First-principles data

We ran DFT-PBE on a 2D form of ordered Sn0.5Ge0.5Sb2Te3Se (remark: doubtful: it includes the strain energy of another functional's geometry) and found that its energy of mixing from SnGeSb4Te8 and SnGeSb4Se8 as such sheets is 12.00 meV/atom.